Calculated properties

Compound  Symmetry  System  Theory  Remark  Electron effective mass [m_0]
rhombohedral C6H12N3OP  R3m  external pressure of 8 GPa  MS1  -  0.93
trigonal InSnCrF6  P3  -  N12  -  1.60
rhombohedral Be2Zn3Te5  R3m  -  mTASK  -  0.29
rhombohedral gallium(II) sulfide (GaS)  R-3m  uniaxial [11-20] strain of +2.4%  TASK  doubtful  0.44
NaHgS  C2/m  -  DFT (PBEsol)  -  0.42
Nb2Re2S7Te  Pm  -  r2SCAN+D3(BJ)  doubtful: two programs disagree under rVV10  1.28
SrPdO3  P63/mmc  on the lattice of BaPdO3  BEEF-vdW  -  1.23
Ba3Mg2Cu2As4  P-3m1  -  DFT (r2SCAN)  -  0.66
Cs2La2TeSe3  P3m1  -  DFT (r2SCAN)  -  0.61
AgCN  R3m  -0.5% biaxial strain in the (11-20) plane  GLLB-SC  -  0.76
C7H6ClN3O4S2  P1  -  r2SCAN+D3(BJ)  doubtful: the cell isn't fully relaxed  4.32
orthorhombic ordered Al0.625Ga0.375N  C222  uniaxial [100] strain of -1.5%  DFT (r2SCAN)  -  0.34
monoclinic Ag2VPO6  C2/m  under biaxial strain of +2% in the (100) plane, other dimensions fixed  HLE17  doubtful  5.48
tetragonal RbAg2PS4  I-42m  -  DFT (PBEsol)  -  0.23
triclinic BaAg2SiTeS2Se  P1  -  EV93  -  0.55
Mg3HgS4  Pmm2  -  DFT (PBEsol)  -  0.23
orthorhombic GaB3N4  Imm2  -  r2SCAN+D4  -  0.61
rhombohedral SrLa2SnO6  R-3  -  SG4  -  0.49
trigonal Ga5Al3Se7S  P3m1  external pressure of 1 GPa  rev-vdW-DF2  -  0.19
In3Y4BN8  P3m1  at 5 GPa  HLE17  -  0.14
rhombohedral NaScAg2Cl6  R3  external pressure of 6 GPa  DFT (PBEsol)  doubtful  2.45
C6Br6  P21/c  +1.5% biaxial strain in the (100) plane  r2SCAN+D3(BJ)-ATM+SOC  -  0.65
trigonal Sc2H2FBr3  P3m1  -  rev-vdW-DF2  -  3.13
triclinic C10H12N4O5Te  P1  -  HSE06+D3  doubtful  3.15
tetragonal ordered InP0.4As0.6  I-4m2  -  DFT (r2SCAN)  -  0.03
tetragonal germanium tetrachloride (GeCl4)  I-42m  external pressure of 6 GPa  TASK  -  1.01
monoclinic C2H6Hg  P2_1/c  applied [001]–[010] shear of +2.25%  HSE06+D3  -  0.96
Pb3CdSnTe5  R3m  +1.6% biaxial strain in the (0001) plane  DFT (PBEsol)  doubtful  0.12
Bi2S2Se  R-3m  -  r2SCAN+D3(BJ)  -  0.20
rhombohedral Ag6AsPS6  R3  external pressure of 0.5 GPa  DFT (PBEsol)  -  0.45
CdMnSe2  Cm  -0.8% biaxial strain in the (001) plane  DFT (PBEsol)  -  0.16
tetragonal LaY2O4I  P4/mmm  -  DFT (r2SCAN)  -  0.81